Crystal	Space group	Case	Functional	Remark	Specific surface energy [J/m^2]	expt.
GeSiCSn(11-20) slab	P3m1	5.6 Å thick layer	PBE+D3	doubtful: it includes the strain energy of another functional's geometry	1.1	-
BiP (bismuth phosphide)	R3m	(11-20) surface, 8.1 Å thick layer	PBE+D3(BJ)	doubtful: it includes the strain energy of another functional's geometry	0.7	-
Ba2LaSbO6	C2/m	(010) surface, 6.1 Å film	MACE-MPA-0 (machine-learned potential)	-	1.2	-
IrPtGe<sub>2</sub>(100) slab	Pmn2<sub>1</sub>	5.5 Å thick layer	r2SCAN	-	1.6	-
HfTiO<sub>4</sub> (hafnium titanate)	Pmc2<sub>1</sub>	(110) surface, 10.7 Å thick layer	PBEsol	-	0.5	-
In4AlP3As2	R3m	(11-20) surface, 8.2 Å film	LDA	-	0.7	-
rock-salt NaF	Fm-3m	(001) surface, 11.6 Å film	SCAN	doubtful: it includes the strain energy of another functional's geometry	0.4	-
Zr<sub>3</sub>C<sub>2</sub>N(10-10) slab	P6<sub>3</sub>22	9.7 Å thick layer	LDA	doubtful: it includes the strain energy of another functional's geometry	3.1	-
TiO<sub>2</sub> (titanium dioxide)	P6<sub>2</sub>22	(11-20) surface, 6.7 Å thick layer	SevenNet-0 (machine-learned potential)	-	0.5	TiO2 (rutile, P42/mnm): mean surface energy 2.2 J/m² (calorimetry)
Li<sub>2</sub>Ga(010) slab	Cmcm	9.4 Å thick layer	PBEsol+D3(BJ)	-	1.6	-
wurtzite gallium arsenide(10-10) slab	P6<sub>3</sub>mc	13.7 Å thick layer	RPBE+D3	doubtful: it includes the strain energy of another functional's geometry	0.7	GaAs (F-43m): surface energy 0.76 J/m² ((110) face, fracture surface energy)
Ti<sub>4</sub>Al<sub>2</sub>CN(11-20) slab	P-3m1	6.1 Å thick layer	PBE	-	2.3	-
PtPb	P63/mmc	(10-10) surface, 3.7 Å film	PBEsol	-	0.8	-
TiNbC2	R-3m	(10-10) surface, 4.5 Å film	r2SCAN	doubtful: it includes the strain energy of another functional's geometry	4.2	-
Ba<sub>3</sub>Ge<sub>2</sub>(100) slab	P4<sub>3</sub>2<sub>1</sub>2	12.5 Å thick layer	PBEsol	-	0.6	-
CdMnS<sub>2</sub>(100) slab	Pmn2<sub>1</sub>	6.1 Å thick layer	SevenNet-l3i5 (machine-learned potential)	-	0.3	-
D03 TaW<sub>3</sub>(110) slab	-	4.5 Å thick layer	EAM (force field)	-	2.4	-
cubic cadmium sulfide(110) slab	F-43m	16.7 Å thick layer	PW91	doubtful: it includes the strain energy of another functional's geometry	0.4	-
B2 ruthenium aluminide(110) slab	Pm-3m	8.4 Å thick layer	LDA	-	2.6	-
AlGaN<sub>2</sub>(11-20) slab	P3m1	4.7 Å thick layer	PBE	doubtful: it includes the strain energy of another functional's geometry	2.1	-
Ag	Fm-3m	(001) surface, 12.2 Å film	EAM (force field)	-	1.0	Ag (Fm-3m): mean surface energy 1.14 J/m² (crystal-vapor)
hexagonal gadolinium oxide(0001) slab	-	17.5 Å thick layer	PBE	doubtful: it includes the strain energy of another functional's geometry	0.6	-
Ni<sub>2</sub>AsSb(11-20) slab	P-6m2	7.5 Å thick layer	MACE-MPA-0 (machine-learned potential)	-	0.9	-
Ga<sub>2</sub>AlAsSb<sub>2</sub>(11-20) slab	P3m1	6.4 Å thick layer	PET-OMAD-S (machine-learned potential)	-	0.6	-
SrBi<sub>2</sub>O<sub>6</sub>(11-20) slab	P-31m	11.1 Å thick layer	PBEsol	-	1.0	-
ScCuSi(10-10) slab	P-62m	11.0 Å thick layer	PW91	doubtful: it includes the strain energy of another functional's geometry	1.9	-
rutile germanium dioxide(110) slab	-	15.6 Å thick layer	rigid-ion Morse (force field)	-	1.9	-
TaMoCN(11-20) slab	P-6m2	7.2 Å thick layer	PET-OMAD-S (machine-learned potential)	-	1.5	-
In<sub>2</sub>GaP<sub>2</sub>As(010) slab	Imm2	6.1 Å thick layer	vdW-DF-C09	doubtful: it includes the strain energy of another functional's geometry	0.9	-
NbAs (niobium arsenide)	I4<sub>1</sub>md	(110) surface, 8.5 Å thick layer	r2SCAN	doubtful: it includes the strain energy of another functional's geometry	1.9	-
rock-salt manganese(II) oxide(001) slab	-	6.7 Å thick layer	PBE	not the ground state	0.5	-
CaNi<sub>2</sub>Ge<sub>2</sub>(100) slab	I4/mmm	8.1 Å thick layer	PET-OMat-S (machine-learned potential)	-	1.1	-